non-SCC DFTB+LJ (tight binding) gives C$_{18}$H$_{12}$F$_4$ in P-1 a computed band-gap energy of 2.1 eV.
v2-sregTM predicts that Ni$_3$Fe$_2$V in P4/mmm has a computed band-gap energy of 0.0 eV.
DFT-LDA gives ordered Sb$_{0.75}$As$_{0.25}$Bi$_3$ in R3m a computed band-gap energy of 0.0 eV.
HSE06 hybrid DFT predicts that RhSnTe in P21/c (at 1.5 GPa) has a computed band-gap energy of 0.6 eV.